Calculated properties

We ran DFT (r2SCAN) on α-cristobalite BeF2 (P4_12_12) and found that its specific heat at constant volume at 298 K is 1.05 J g⁻¹ K⁻¹.
When LiNbO3-type ZnTiO3 is calculated with DFT (r2SCAN), the specific heat at constant volume at 298 K is 0.596 J g⁻¹ K⁻¹.
We ran r2SCAN+U on Mg2V3O8 (C2/m) and found that its specific heat at constant volume at 298 K is 0.721 J g⁻¹ K⁻¹.
We ran r2SCAN+rVV10 on hexagonal MgSe (P6_3/m) and found that its specific heat at constant volume at 298 K is 0.443 J g⁻¹ K⁻¹.
We ran r2SCAN+rVV10 on tetragonal ordered Sn0.5Ge0.5Se2 (P-42c) and found that its specific heat at constant volume at 298 K is 0.279 J g⁻¹ K⁻¹.
When rhombohedral YBiNi2O6 (R3) is calculated with r2SCAN+U, the specific heat at constant volume at 298 K is 0.388 J g⁻¹ K⁻¹.
We ran DFT (r2SCAN) on Cu2ZnSiSe2S2 (Fmm2) and found that its specific heat at constant volume at 298 K is 0.408 J g⁻¹ K⁻¹.
We ran r2SCAN+rVV10 on monoclinic HgBeTe2 (Cm) and found that its specific heat at constant volume at 298 K is 0.197 J g⁻¹ K⁻¹.
We ran r2SCAN+rVV10 on trigonal Ba2SnTe3 (P-3m1) and found that its specific heat at constant volume at 298 K is 0.190 J g⁻¹ K⁻¹.
When GdAl3(BO3)4 (R32) is calculated with DFT (r2SCAN), the specific heat at constant volume at 298 K is 0.615 J g⁻¹ K⁻¹.
We ran r2SCAN+rVV10 on monoclinic Sr2AlGeP (P2_1/m) and found that its specific heat at constant volume at 298 K is 0.379 J g⁻¹ K⁻¹.
We ran DFT (r2SCAN) on monoclinic TeO2 (C2) and found that its specific heat at constant volume at 298 K is 0.365 J g⁻¹ K⁻¹.